DFT results

Within DD-RSH-CAM with spin-orbit coupling, WTeS (space group Pnnm) is found to have a calculated lowest direct band-to-band transition energy minus band gap in DD-RSH-CAM of 0.17 eV.